At the HSE level, Hf$_{2}$InN [P6$_{3}$/mmc, no. 194] ((11-20) plane strained biaxially by +3%) (remark: without LO-TO splitting) shows a maximum zone-center phonon frequency (no LO-TO splitting) of 541 1/cm.